DFT results

Calculations on rutile TiO2 with 1 Ge for Ti in 8 formula units ((110) film clamped to the lattice of SnO2, space group P1, the ideal rutile cell's axes a ≤ b, single domain at 0 K and fixed strain) with r2SCAN+rVV10 with PBEsol's Born charges and ε∞ (remark: this method missed its lab check; for one orientation of the dopants; the cell is polar, so this may be a frozen ferroelectric's response; r2SCAN+rVV10 missed a lab check of how strain shifts anatase's soft mode; undoped rutile TiO2 comes out much too soft) yield an out-of-plane induced polarization at 1 MV/cm (softer sense) of 6.39 μC/cm2 and a dielectric energy storage density under 1 MV/cm perpendicular to the film for the softer field sign of 3.30 J/cm³.
With DFT-PBEsol, we obtain for Ti-site-substituted SrTiO3 in the perovskite structure (1 Hf per 4 f.u.) ((111) film at 0% biaxial strain, space group P1, pseudocubic axes a ≤ b ≤ c, single domain at 0 K and fixed strain) (remark: the same calculation in r2SCAN+rVV10 missed its lab check; for one orientation of the dopants; seems to include a switch that may be irreversible; the cell is polar, so this may be a frozen ferroelectric's response; r2SCAN+rVV10 missed a lab check of how strain shifts anatase's soft mode; omits the quantum motion that keeps real SrTiO3 non-polar) an out-of-plane induced polarization at 1 MV/cm (softer sense) of 23.73 μC/cm2 and a dielectric energy storage density under 1 MV/cm perpendicular to the film for the softer field sign of 6.66 J/cm³.
Calculations on rutile TiO2 with 1 Ti replaced by Hf in a supercell of 8 formula units ((101) film clamped to the lattice of MoO2, space group P1, the ideal rutile cell's axes, single domain at 0 K and fixed strain) with DFT-PBEsol (remark: the same calculation in r2SCAN+rVV10 missed its lab check; for one orientation of the dopants; the cell is polar, so this may be a frozen ferroelectric's response; r2SCAN+rVV10 missed a lab check of how strain shifts anatase's soft mode; undoped rutile TiO2 comes out much too soft) yield an out-of-plane induced polarization at 1 MV/cm (softer sense) of 15.57 μC/cm2 and a dielectric energy storage density under 1 MV/cm perpendicular to the film for the softer field sign of 6.69 J/cm³.
Calculations on Sn-substituted anatase TiO2 (1 Sn on Ti sites per 8 formula units) ((101) film at -2% biaxial strain, space group Cm, the ideal anatase cell's axes, single domain at 0 K and fixed strain) with DFT-PBEsol (remark: the same calculation in r2SCAN+rVV10 missed its lab check; r2SCAN+rVV10 missed a lab check of how strain shifts anatase's soft mode) yield an out-of-plane induced polarization at 1 MV/cm (softer sense) of 5.84 μC/cm2 and a dielectric energy storage density under 1 MV/cm perpendicular to the film for the softer field sign of 2.89 J/cm³.